Computed values

YRuSn (Pnma) by r²SCAN -> calculated band gap with SOC 0.00 eV
trigonal La-Au-Zn compound La<sub>2</sub>Au<sub>7</sub>Zn<sub>12</sub> (#147) by r²SCAN -> minimum Au–Zn interatomic distance 2.59 Å, minimum La–Au interatomic distance 3.27 Å